First-principles data

KInHf2Se6 (Amm2) / GGA-PBE / volume per atom: 29 Å³/atom
Be2Cr (Fd-3m), at 9 GPa / r2SCAN meta-GGA / volume per atom: 8 Å³/atom
Pb2HfTiO6 (I4/m), +0.8% biaxial strain in the (001) plane / GGA-PBE / volume per atom: 13 Å³/atom
NbW2Si6 (C222) / PET-MAD-S 1.6 (machine-learned potential) / volume per atom: 14 Å³/atom
Li4NCl (P-6m2) / rev-vdW-DF2 / volume per atom: 13 Å³/atom
Sn3STe2 (P-3m1), uniaxial strain ε = +1% along [0001] / GGA-PBEsol / volume per atom: 28 Å³/atom
Fe2Co2PtAu3 (P4mm) / EAM (force field) / volume per atom: 14 Å³/atom
ScBa2Au3O7 (Pmmm), at 8 GPa / PET-OMat-S (machine-learned potential) / volume per atom: 15 Å³/atom
Bi5FeTi3O15 (Cm) / PBE+U / volume per atom: 14 Å³/atom
ordered Ga0.125Al0.875N (P3m1), pressure: 3 GPa / GGA-PBE / volume per atom: 11 Å³/atom
ordered Sn0.5Ge0.5Te (Fd-3m) / r2SCAN meta-GGA / volume per atom: 29 Å³/atom
ordered Hf0.25Ti0.75O2 (C222), (010) biaxial strain, ε = +1.5% / GGA-PBEsol / volume per atom: 12 Å³/atom